First-principles data

PBEsol on HSE06 geometries run on rutile GeO2 [P42/mnm, tetragonal], Fe-on-Ge substitution, charge +1, spin 3/2, about D2h symmetry, nucleus: Ge with 6 O at 1.87 to 1.97 Å, 3.47 Å from the atom with the most spin, mean of 4 alike (remark: not a gapped ground state in this method; the isotropic part lacks core polarization) finished: ⁷³Ge isotropic HF parameter a = 0.33 MHz, anisotropic ⁷³Ge hyperfine coupling constant b (A∥ = a + 2b) = -0.05 MHz
r²SCAN on HSE06 geometries run on Ge-I, O–N complex (O(i)–N(Ge)), at the measured lattice, charge 0, spin 1/2, about C1 symmetry, nucleus: Ge with 3 Ge at 2.45 Å, with the most spin (remark: the isotropic part lacks core polarization) finished: ⁷³Ge isotropic HF parameter a = -173 MHz, anisotropic ⁷³Ge hyperfine coupling constant b (A∥ = a + 2b) = -21.9 MHz
DD-PBE0 on HSE06 geometries run on zinc-blende SiGe [F-43m], interstitial Mn, an ordered alloy, charge +1, spin 2, about C3v symmetry, nucleus: Ge with 4 Si at 2.40 Å, 4.8 Å from the atom with the most spin (remark: the isotropic part lacks core polarization) finished: ⁷³Ge isotropic HF parameter a = 2.22 MHz, anisotropic ⁷³Ge hyperfine coupling constant b (A∥ = a + 2b) = -0.04 MHz